Simulation summary

Q: What does GGA-PBE give for the (010) surface of Ga3P2As (Imm2) (17.8 Å film)?
A: The surface energy per unit area is 0.74 J m-2.

Q: What does GGA-PBEsol give for Al$_3$InGa$_2$As$_6$ (P1)?
A: The formation energy per atom is -0.35 eV atom⁻¹.

Task: estimate the GGA-PBEsol result for tin dioxide(0001) (P3$_1$21) (8.3 Å slab).
Answer: surface energy per unit area 0.50 J m-2

Q: What does GGA-PBEsol give for Hg$_2$SeTe(11$\bar{2}$0) (R3m) (11.2 Å slab)?
A: The avg. NN distance r$_{NN}$ is 2.662 Å, the film thickness (nucleus to nucleus) is 9.645 Å and the smallest interatomic separation is 2.591 Å.

Task: estimate the rev-vdW-DF2 result for a neutral Te vacancy defect (Vac$_{Te}$) in WMoSe$_3$Te (P3m1) (24 atoms per supercell).
Answer: avg. 1NN radial relaxation around the defect (+ outward, − inward) -0.127 Å and maximum atomic displacement in the host lattice 0.163 Å

Q: What does HSE06@PBE give for a (001)-cut slab of HZO (t$_{film}$ ≈ 8 Å, surface ∥ parent {101}_tet, S replacing the outermost O)?
A: The electron affinity is 4.22 eV.

Task: estimate the GGA-PBEsol result for Bi$_3$SbS$_3$Te$_3$(010) (Cm) (4.2 Å slab).
Answer: surface energy per unit area 0.25 J m-2

Q: What does GGA-PBEsol give for a nanosheet of Zr$_3$Se$_2$S$_4$?
A: The formation energy per atom is -1.49 eV atom⁻¹.

Q: What does AM05 give for the (101) surface of BaMn2As2 (I4/mmm) (11.2 Å film) (remark: not the ground state; doubtful: it includes the strain energy of another functional's geometry)?
A: The surface energy per unit area is 1.01 J m-2.

Task: estimate the HSE result for BaCaZrTiO$_6$ (F$\bar{4}$3m) (remark: doubtful: it includes the strain energy of another functional's geometry).
Answer: ΔH$_{mix}$ relative to Ba$_2$ZrTiO$_6$ (Fm$\bar{3}$m) and Ca$_2$ZrTiO$_6$ (Fm$\bar{3}$m) 11.25 meV per atom

Task: estimate the MACE-MPA-0+D3(BJ) (machine-learned potential) result for a neutral Cu-on-Se antisite defect (Cu$_{Se}$) in alpha-copper indium diselenide (32-atom cell, chemical potentials of the pure elements).
Answer: ΔE$_f$ 2.69 eV

Task: estimate the HSE06@PBE result for a nanosheet of CdI2-type germanium diiodide (2L).
Answer: ionization potential (IP) 6.17 eV

Q: What does vdW-DF-cx give for a (001) film of TiGeSi (about 9 Å thick (on the ordered crystal's own axes), with V for the outermost Ge)?
A: The workfunction is 4.19 eV.

Task: estimate the GGA-PBE result for a Sn atom occupying a Ga lattice site (Sn$_{Ga}$) in Li$_2$GaAlO$_4$ (C222$_1$) (on 1 of 4 sublattice sites).
Answer: a-axis length 7.516 Å, unit cell dimension b 7.661 Å, unit-cell parameter c 6.416 Å, average distance from the dopant site to its 4 nearest neighbors 2.089 Å and relative variation of the volume per atom 3.402 %

Q: What does r2SCAN+D3(BJ) give for lithium arsenide(11$\bar{2}$0) (P6/mmm) (6.8 Å slab)?
A: The ionization potential (IP) is 4.07 eV.

Task: estimate the GGA-PBE result for an As atom occupying a Bi lattice site (As$_{Bi}$) in a sheet of BiSbSe$_3$ (on 1 of 7 sublattice sites).
Answer: ionization potential (IP) 5.54 eV